[r²SCAN+rVV10] CeSCl (P21/c, #14): average volume per atom = 27.5 Å³ per atom
[DFT-r2SCAN] PaIrAl5 (P4/mmm): mean Bader charge on protactinium atoms = 0.84 e, mean Bader charge on iridium atoms = -5.04 e, mean Bader charge on aluminum atoms = 0.84 e
[r²SCAN+SOC] La3O4At (P4/mmm, #123): spin-splitting energy ΔE (VB) = 0.00 meV, k-linear spin-splitting coefficient of the valence band = 0.00 eV Å, conduction-electron spin splitting = 0.00 meV, conduction band spin splitting parameter αc = 0.00 eV Å
[r²SCAN+rVV10] Rb2PaCl4F2 (C2/m): hull distance = 18 meV per atom, cohesive energy of the solid = 4.56 eV/atom, theoretical density = 4.03 g/cm³, ΔHf (incl. SOC) = -2.832 eV/atom
[DFT-HSE06] FeMnSe2 (P-4m2, #115): calculated E_gap = 1.95 eV
[DFT-r2SCAN] AgNiTi (I4mm, #107): imaginary dielectric function ε2 (interband only) at 3 eV = 21, imaginary dielectric function ε2 (interband only) at 5 eV = 4.9
[r²SCAN+rVV10] Pb2Cs2Cl5F (Amm2, #38): electron m* (∥ c) = 0.19 m₀, effective mass of electrons along the crystallographic a axis = 1.2 m₀, effective electron mass in the b direction = 1.6 m₀
[DFT-r2SCAN] Pt2Fe (I4/mmm, #139): number of electrons in occupied 3d states per Fe atom = 6.5, occupied Fe 3d band centre relative to EF = -3.55 eV, number of electrons in occupied 5d states per Pt atom = 9.0, occupied Pt 5d band centre relative to EF = -3.50 eV
[DFT-r2SCAN] GdIrCu (Imma), 155Gd Mössbauer spectrum: Gd Mössbauer isomer shift with respect to a source in SmPd3 = 0.10 mm/s, nuclear quadrupole coupling constant of gadolinium = -0.33 mm/s, Gd-site Vzz = -0.74 ×10²¹ V/m², EFG asymmetry (Gd) = 0.29
[DFT-r2SCAN] FeSi2 (Fm-3m): volume-normalized absorption cross section of a small nanosphere in water (400–700 nm) = 28 μm²/μm³, volume-normalized absorption cross section of a small nanosphere in water (700–1350 nm) = 3.6 μm²/μm³
[r²SCAN+U] Fr2MoF5 (P4/mmm): E_form = -2.93 eV/atom
[r²SCAN+rVV10] GaSF (Pmn21, #31): distance between the nearest gallium and fluorine atoms = 1.76 angstrom, distance between the nearest gallium and sulfur atoms = 2.29 angstrom